Q: What does PBEsol ΔSCF on r2SCAN+rVV10 geometries give for a C atom (in C2H5O; bonded to 2 H, O and C) of reacted Si(OEt)4 (split into C6H15O3Si (on Hf and O) and C2H5O (on Hf)) on bare (001) surface of monoclinic HfO₂ (coverage 0.95 per nm²) (remark: not checked against measurements; the surface is metastable, as it has a lower form; other products may be lower)?
A: The C 1s binding energy shift relative to the C bonded to 2 H, O and C in Si(OEt)4 vapor is -0.24 eV.